Simulation summary

crystal	space group	functional	result
NbCoSi	Pnma	r2SCAN	colour CIELAB (L*) 79; colour CIELAB (a*) 0.00; colour CIELAB (b*) 2; colour CIELAB (C*) 2
PrScO3	Pnma	r2SCAN	distance to the next valence band 0.00 eV
Ba3YAl8	R3m	r2SCAN	wavelength (dip in reflectance) 420 nm; reflectance (dip in reflectance) 54 %
Pd<sub>5</sub>Pt<sub>6</sub>Sb	Immm	r2SCAN	colour CIELAB (L*) 86; colour CIELAB (a*) 1; colour CIELAB (b*) 5; colour CIELAB (C*) 5
Sc<sub>6</sub>CS<sub>2</sub>	P2<sub>1</sub>/c	r2SCAN	mean Bader charge (C) -2.37 e; mean Bader charge (S) -1.85 e
SrCa2YbSb2O	I4mm	r2SCAN+rVV10	electrons per atom (filled shells, Sb 5p) 4.6; band centre from the Fermi level (filled shells, Sb 5p) -2.64 eV; electrons per atom (filled shells, O 2p) 5.3; band centre from the Fermi level (filled shells, O 2p) -5.08 eV
Ac4N2Te2S	C2/m	r2SCAN+rVV10	mean Bader charge (Ac) 1.96 e; mean Bader charge (N) -1.84 e; mean Bader charge (Te) -1.36 e; mean Bader charge (S) -1.43 e
CsNa<sub>2</sub>SbO<sub>4</sub>	I-42m	r2SCAN	electrons per atom (filled shells, Cs 5p) 5.9; band centre from the valence band top (filled shells, Cs 5p) -6.00 eV; electrons per atom (filled shells, Sb 5s) 0.7; band centre from the valence band top (filled shells, Sb 5s) -6.27 eV; electrons per atom (filled shells, Sb 5p) 1.2; band centre from the valence band top (filled shells, Sb 5p) -2.83 eV